Simulation summary

crystal, symmetry, case, theory, result, measured
Ti2AlO, P63/mmc, no spin, DFT (r2SCAN), density ρ 4.50 g cm⁻³; atomization energy per atom 5.55 eV atom⁻¹; electronic DOS g(E_F) 0.596 per eV per atom, -
rock-salt MgS, "Fm-3m, cubic", -, r2SCAN+rVV10, density ρ 2.69 g cm⁻³; energy above the convex hull of competing phases -847 meV/atom; atomization energy per atom 4.14 eV atom⁻¹, "density = 2.68 g/cm³ (pycnometry), cohesive energy = 739 kJ/mol (heats of formation)"